r2SCAN meta-GGA predicts that tetragonal Ti2TaRh3 [P4/mmm] has a permittivity at 633 nm (ε1) of 2.3 and a permittivity at 633 nm (ε2) of 24.

r2SCAN+rVV10 shifted to the HSE06 gap gives monoclinic RbK5Cl6 [C2/m] a refractive index at long wavelengths of 1.54, an electronic permittivity of 2.38, a refractive index at 589 nm of 1.56, a birefringence at long wavelengths of 0.000, a birefringence at 589 nm of 0.000 and a Abbe number of 51.

r2SCAN meta-GGA gives hexagonal MgNi2Si [P6_3/mmc] a mean Bader basin volume (Mg) of 5.5 Å³, a mean Bader basin volume (Ni) of 15.9 Å³ and a mean Bader basin volume (Si) of 15.3 Å³.

r2SCAN meta-GGA predicts that LiPbSbS3 [P21/m] has a mean electron mass of 0.32 electron masses.